DFT results

aqueous cleavage of the Si-C bond of Si(OH)3-CH2SiH3 (a cluster model of SiC or SiCO) by HF with H3O⁺, 3 further explicit waters, etchant at 1 mol/L, its parts already together, dissociative path by ωB97M-V/SMD//B3LYP-D4 (remark: this method missed its lab check) => activation free energy at 25 °C (largest rise from the reactants or any earlier minimum) 149.8 kJ mol⁻¹, log₁₀(k_TST/s⁻¹) per bond (25 °C, [preassociated etchant] = 1 M) -13.5
the aqueous cleavage of the Ge-H bond of GeH(GeH3)(OH)-H (a cluster model of germanium) by HF, 3 further explicit waters, etchant at 1 mol/L, direct path with no adduct by r2SCAN-D4/SMD//B3LYP-D4 (remark: this method missed its lab check; ωB97M-V's barriers for Ge and SiGe are far above those from measured etch rates) => activation free energy at 25 °C (largest rise from the reactants or any earlier minimum) 103.3 kJ mol⁻¹, log₁₀(k_TST/s⁻¹) per bond (25 °C, [etchant] = 1 M) -5.3
breaking of the silicon–silicon bond in SiH(SiH3)2-SiH3 (a molecular model of silicon) by the F⁻ anion with the NH4⁺ cation in water, extra explicit H2O: 3, etchant: 1 mol/L, preassociated, mechanism: associative, path: alternative to lowest found by LC-ωPBE-D3(BJ)/SMD//B3LYP-D4 (remark: this method missed its lab check; rough, as a constrained structure stands in for a saddle) => activation free energy at 25 °C (largest rise from the reactants or any earlier minimum) 139.2 kJ mol⁻¹
F⁻ attack on GeF3-H in water with cleavage of the Ge–H bond, 3 added explicit waters, c(etchant) = 1 mol/L, associative path instead of the lowest path located by LC-ωPBE-D3(BJ)/SMD//B3LYP-D4 (remark: this method missed its lab check; rough, as a constrained structure stands in for a saddle; ωB97M-V's barriers for Ge and SiGe are far above those from measured etch rates) => activation free energy at 25 °C (largest rise from the reactants or any earlier minimum) 94.0 kJ mol⁻¹
the aqueous cleavage of the Si-N bond of Si(NHSiH3)3-NH2 (a cluster model of silicon nitride) by two HF, 3 further explicit waters, etchant at 1 mol/L, its parts already together, associative path by LC-ωPBE-D3(BJ)/SMD//B3LYP-D4 (remark: this method missed its lab check; ωB97M-V's Si-N barriers are far below those from measured etch rates) => activation free energy at 25 °C (largest rise from the reactants or any earlier minimum) 32.3 kJ mol⁻¹, log₁₀(k_TST/s⁻¹) per bond (25 °C, [preassociated etchant] = 1 M) 7.1
Ti–O scission by 2 HF(aq) in the Ti(OH)3-OTi(OH)3 cluster representing TiO2, 3 extra explicit H2O, [preassociated etchant] = 1 M, via initial coordination of the entering group to the metal by ωB97M-V/SMD//B3LYP-D4 (remark: this method missed its lab check; the metal has fewer neighbors than in many solids, so may react far more easily than its film; the metal may hold too few waters; ωB97M-V's barriers on metals are below measured ones; forms with a further bridge, which can be much lower, were left out) => activation free energy at 25 °C (largest rise from the reactants or any earlier minimum) 37.0 kJ mol⁻¹, log₁₀(k_TST/s⁻¹) per bond (25 °C, [preassociated etchant] = 1 M) 6.3
reaction of the H2F3⁻ anion with Si(OSiH3)2F–OSiH3 (model compound for SiO2) that cleaves the Si–O linkage in water, 3 added explicit waters, c(etchant) = 1 mol/L, associative path instead of the lowest path located by r2SCAN-D4/SMD//B3LYP-D4 (remark: this method missed its lab check) => activation free energy at 25 °C (largest rise from the reactants or any earlier minimum) 47.8 kJ mol⁻¹
cleavage of the Si–Br bond in the SiH(SiH3)2–Br cluster model of halogen-etched silicon by OH⁻ in aqueous solution, direct mechanism with no adduct intermediate, 3 additional explicit waters, etchant concentration 1 mol/L by ωB97M-V/SMD//B3LYP-D4 (remark: this method missed its lab check; rough, as its top isn't a saddle) => activation free energy at 25 °C (largest rise from the reactants or any earlier minimum) 34.5 kJ mol⁻¹, log₁₀(k_TST/s⁻¹) per bond (25 °C, [etchant] = 1 M) 6.7, log_10 of the per-bond second-order Eyring rate constant (M⁻¹ s⁻¹) at 25 °C in the dilute limit 6.7
water-induced Ge–S bond scission in aqueous GeH2(OH)-SGeH3 (a molecular model of GeS2), microsolvated by 3 additional waters, in pure water, direct adduct-free channel, not the lowest channel located by r2SCAN-D4/SMD//B3LYP-D4 (remark: this method missed its lab check) => activation free energy at 25 °C (largest rise from the reactants or any earlier minimum) 90.7 kJ mol⁻¹
F⁻-mediated splitting of Ge(OGeH3)(OH)2-OGeH3 (GeO2 model cluster) at its Ge–O bond under aqueous conditions, 3 additional explicit water molecules, 1 M etchant, associative mechanism by ωB97M-V/C-PCM//B3LYP-D4 (remark: this method missed its lab check) => activation free energy at 25 °C (largest rise from the reactants or any earlier minimum) 60.8 kJ mol⁻¹, log₁₀(k_TST/s⁻¹) per bond (25 °C, [etchant] = 1 M) 2.1
H3O⁺-promoted acid hydrolysis of the Si-Cl bond of the halogen-etched Si model cluster SiH2(SiH3)-Cl in water, 3 additional explicit water molecules, 1 M etchant, associative mechanism by ωB97M-V/C-PCM//B3LYP-D4 (remark: this method missed its lab check; probably too high, as the hydronium must stay beside the bond) => activation free energy at 25 °C (largest rise from the reactants or any earlier minimum) 80.5 kJ mol⁻¹, log₁₀(k_TST/s⁻¹) per bond (25 °C, [etchant] = 1 M) -1.3
aqueous cleavage of the Si-N bond of Si(SiH3)(NH2)2-NHSiH3 (a cluster model of silicon-rich nitride) by water, neat H₂O, associative path, 3 added explicit H₂O by ωB97M-V/SMD//B3LYP-D4 (remark: this method missed its lab check; ωB97M-V's Si-N barriers are far below those from measured etch rates) => activation free energy at 25 °C (largest rise from the reactants or any earlier minimum) 73.4 kJ mol⁻¹, log10(k_Eyring/s⁻¹) per bond at 25 °C in pure water -0.1
Si–N bond-breaking step in wet etching of silicon nitride by aqueous HF (Si(NH2)-NH at one corner of a Si4(NH)6 cage cluster, H at the others), 3 added explicit waters, c(etchant) = 1 mol/L, associative path instead of the lowest path located by ωB97M-V/SMD//B3LYP-D4 (remark: this method missed its lab check; ωB97M-V's Si-N barriers are far below those from measured etch rates) => activation free energy at 25 °C (largest rise from the reactants or any earlier minimum) 12.5 kJ mol⁻¹
the aqueous cleavage of the Si-O bond of Si((CH2)3NH2)(OH)2-OSiH3 (a cluster model of a low-k film or a silane's monolayer) by water, 3 further explicit waters, in pure water, an alternative to the lowest path found, associative path by r2SCAN-D4/SMD//B3LYP-D4 (remark: this method missed its lab check) => activation free energy at 25 °C (largest rise from the reactants or any earlier minimum) 62.9 kJ mol⁻¹
reaction in water in which H2O2 oxidizes the Si–H bond of Si(SiH3)2(OH)–H (a molecular model of silicon), 3 additional explicit water molecules, 1 M etchant, single-step oxidation, alternative to the lowest pathway found by LC-ωPBE-D3(BJ)/SMD//B3LYP-D4 (remark: this method missed its lab check) => activation free energy at 25 °C (largest rise from the reactants or any earlier minimum) 189.6 kJ mol⁻¹
aqueous Si–H oxidation of SiH3-H with H2O2 as the oxidant, single-step oxidation in 1 M etchant, 3 extra water molecules treated explicitly by ωB97M-V/C-PCM//B3LYP-D4 (remark: this method missed its lab check) => activation free energy at 25 °C (largest rise from the reactants or any earlier minimum) 143.1 kJ mol⁻¹, log₁₀(k_TST/s⁻¹) per bond (25 °C, [etchant] = 1 M) -12.3
rupture of the silicon–carbon bond of the low-k organosilicate model compound Si(OSiH3)3-CH3 by the F⁻ anion in an aqueous medium, 3 additional explicit water molecules, 1 M etchant, associative mechanism by ωB97M-V/SMD//B3LYP-D4 (remark: this method missed its lab check; B3LYP-D4 and ωB97M-V disagree, so the saddle may be misplaced) => activation free energy at 25 °C (largest rise from the reactants or any earlier minimum) 188.1 kJ mol⁻¹, log₁₀(k_TST/s⁻¹) per bond (25 °C, [etchant] = 1 M) -20.2, log_10 of the per-bond second-order Eyring rate constant (M⁻¹ s⁻¹) at 25 °C in the dilute limit -20.2
Si nitride Si-N scission by H3PO4 (Si(NH2)3-NH2 cluster, aqueous phase), 3 additional explicit water molecules, 1 M etchant, associative mechanism by LC-ωPBE-D3(BJ)/SMD//B3LYP-D4 (remark: this method missed its lab check; ωB97M-V's Si-N barriers are far below those from measured etch rates) => activation free energy at 25 °C (largest rise from the reactants or any earlier minimum) 40.1 kJ mol⁻¹, log₁₀(k_TST/s⁻¹) per bond (25 °C, [etchant] = 1 M) 5.8
reaction of SiH3-NHSiH3 (H-rich nitride or polysilazane model cluster) with HF2⁻ in water to break the Si–N bond, 3 added explicit waters, c(etchant) = 1 mol/L, associative path instead of the lowest path located by ωB97M-V/C-PCM//B3LYP-D4 (remark: this method missed its lab check; rough, as a constrained structure stands in for a saddle; ωB97M-V's Si-N barriers are far below those from measured etch rates) => activation free energy at 25 °C (largest rise from the reactants or any earlier minimum) 57.8 kJ mol⁻¹
aqueous cleavage of the Si-H bond of Si-H on the dimer of a nine-atom cage cut from Si(100) and capped with H (a cluster model of silicon) by HF2⁻, 3 additional explicit water molecules, 1 M etchant, associative mechanism by ωB97M-V/SMD//B3LYP-D4 (remark: this method missed its lab check) => activation free energy at 25 °C (largest rise from the reactants or any earlier minimum) 111.4 kJ mol⁻¹, log₁₀(k_TST/s⁻¹) per bond (25 °C, [etchant] = 1 M) -6.7, log_10 of the per-bond second-order Eyring rate constant (M⁻¹ s⁻¹) at 25 °C in the dilute limit -6.7
Si–O bond cleavage by aqueous OH⁻ at Si(OH)2-O in the Si(OH)2O(SiH2O) ring (a cluster model of strained SiO2), 3 additional explicit water molecules, 1 M etchant, associative mechanism by ωB97M-V/SMD//B3LYP-D4 (remark: this method missed its lab check) => activation free energy at 25 °C (largest rise from the reactants or any earlier minimum) 40.8 kJ mol⁻¹, log₁₀(k_TST/s⁻¹) per bond (25 °C, [etchant] = 1 M) 5.7
reaction of the H2F3⁻ anion with Ge(SiH3)(OH)2–SiH3 (model compound for SiGe) that cleaves the Ge–Si linkage in water, 3 added explicit waters, c(etchant) = 1 mol/L, associative path instead of the lowest path located by ωB97M-V/SMD//B3LYP-D4 (remark: this method missed its lab check; ωB97M-V's barriers for Ge and SiGe are far above those from measured etch rates) => activation free energy at 25 °C (largest rise from the reactants or any earlier minimum) 140.2 kJ mol⁻¹
Si-Sn oxidation reaction of SiH2(OH)-SnH3 (a molecular model of SiGeSn) with aqueous peroxyacetic acid, pathway other than the lowest located, oxidation via two or more elementary steps, 3 additional waters treated explicitly, 1 molar etchant by LC-ωPBE-D3(BJ)/SMD//B3LYP-D4 (remark: this method missed its lab check; the vibrations don't confirm a saddle) => activation free energy at 25 °C (largest rise from the reactants or any earlier minimum) 106.1 kJ mol⁻¹
hydrolytic Si–N scission by the acid H3O⁺(aq) in a Si(NH2)3-NHSiH3 cluster representing silicon nitride, 3 added explicit waters, c(etchant) = 1 mol/L, associative path instead of the lowest path located by r2SCAN-D4/SMD//B3LYP-D4 (remark: this method missed its lab check; ωB97M-V's Si-N barriers are far below those from measured etch rates) => activation free energy at 25 °C (largest rise from the reactants or any earlier minimum) 63.4 kJ mol⁻¹
the aqueous oxidation of the Ge-Si bond of Ge(SiH3)(OH)2-SiH3 (a cluster model of SiGe) by H2O2, 4 further explicit waters, etchant at 1 mol/L, multistep oxidation by PBE0-D3(BJ)/SMD//B3LYP-D4 (remark: this method missed its lab check; ωB97M-V's barriers for Ge and SiGe are far above those from measured etch rates) => activation free energy at 25 °C (largest rise from the reactants or any earlier minimum) 80.3 kJ mol⁻¹, log₁₀(k_TST/s⁻¹) per bond (25 °C, [etchant] = 1 M) -1.3
the aqueous cleavage of the In-O bond of In(OH)2(H2O)-OGa(OH)2(H2O) (a cluster model of an oxide of In, Ga, Zn or Sn, such as IGZO or ITO) by H3PO4, 3 further explicit waters, etchant at 1 mol/L, a path on which the metal first binds the new group by r2SCAN-D4/SMD//B3LYP-D4 (remark: this method missed its lab check; the metal has fewer neighbors than in many solids, so may react far more easily than its film; the metal may hold too few waters; ωB97M-V's barriers on metals are below measured ones; forms with a further bridge, which can be much lower, were left out) => activation free energy at 25 °C (largest rise from the reactants or any earlier minimum) 42.9 kJ mol⁻¹, log₁₀(k_TST/s⁻¹) per bond (25 °C, [etchant] = 1 M) 5.3
aqueous cleavage of the Si-O bond of Si(CH2NH2)(OH)2-OSiH3 (a cluster model of a low-k film or a silane's monolayer) by F⁻, 3 added explicit waters, c(etchant) = 1 mol/L, associative path instead of the lowest path located by PBE0-D3(BJ)/SMD//B3LYP-D4 (remark: this method missed its lab check) => activation free energy at 25 °C (largest rise from the reactants or any earlier minimum) 52.5 kJ mol⁻¹
Ge–Ge bond scission in the Ge model cluster Ge(GeH3)F2–GeH3 by F⁻(aq), 3 additional explicit water molecules, 1 M etchant, associative mechanism by ωB97M-V/SMD//B3LYP-D4 (remark: this method missed its lab check; B3LYP-D4 and ωB97M-V disagree, so the saddle may be misplaced; ωB97M-V's barriers for Ge and SiGe are far above those from measured etch rates) => activation free energy at 25 °C (largest rise from the reactants or any earlier minimum) 124.6 kJ mol⁻¹, log₁₀(k_TST/s⁻¹) per bond (25 °C, [etchant] = 1 M) -9.0, log_10 of the per-bond second-order Eyring rate constant (M⁻¹ s⁻¹) at 25 °C in the dilute limit -9.0
hydrolytic Si–N scission by the acid H3O⁺(aq) in a Si(OH)3-NH2 cluster representing silicon nitride, 6 additional explicit water molecules, 1 M etchant, associative mechanism by PBE0-D3(BJ)/SMD//B3LYP-D4 (remark: this method missed its lab check; ωB97M-V's Si-N barriers are far below those from measured etch rates) => activation free energy at 25 °C (largest rise from the reactants or any earlier minimum) 29.4 kJ mol⁻¹, log₁₀(k_TST/s⁻¹) per bond (25 °C, [etchant] = 1 M) 7.6
cleavage of the Ga–As bond by HBr in water for the GaCl2(H2O)-AsH2 cluster model of GaAs, 3 extra explicit H2O, [preassociated etchant] = 1 M, via initial coordination of the entering group to the metal by ωB97M-V/C-PCM//B3LYP-D4 (remark: this method missed its lab check; the metal has fewer neighbors than in many solids, so may react far more easily than its film; the metal may hold too few waters; ωB97M-V's barriers on metals are below measured ones) => activation free energy at 25 °C (largest rise from the reactants or any earlier minimum) 56.3 kJ mol⁻¹, log₁₀(k_TST/s⁻¹) per bond (25 °C, [preassociated etchant] = 1 M) 2.9
wet-etch step in which HF in water breaks the Si-Br bond of SiH3-Br, explicit solvation by 3 further H2O, 1 mol dm⁻³ etchant, direct mechanism involving no adduct, as an alternative to the lowest route found by LC-ωPBE-D3(BJ)/SMD//B3LYP-D4 (remark: this method missed its lab check) => activation free energy at 25 °C (largest rise from the reactants or any earlier minimum) 29.2 kJ mol⁻¹
F⁻-mediated splitting of GeH2(SiH3)-SiH3 (SiGe model cluster) at its Ge–Si bond under aqueous conditions, direct mechanism with no adduct intermediate, 3 additional explicit waters, etchant concentration 1 mol/L by ωB97M-V/C-PCM//B3LYP-D4 (remark: this method missed its lab check; ωB97M-V's barriers for Ge and SiGe are far above those from measured etch rates) => activation free energy at 25 °C (largest rise from the reactants or any earlier minimum) 164.7 kJ mol⁻¹, log₁₀(k_TST/s⁻¹) per bond (25 °C, [etchant] = 1 M) -16.1